PBEsol on HSE06 geometries run on wurtzite GaN (space group P63mc), Ca on Ga's site next to interstitial Li, charge +1, spin 1/2, about Cs symmetry, nucleus: Ga with 4 N at 1.91 to 2.00 Å, 2.0 Å from the atom with the most spin finished: e²qQ/h for ⁶⁹Ga = 21.9 MHz, atomic spin population (Voronoi partitioning) = -0.001 electrons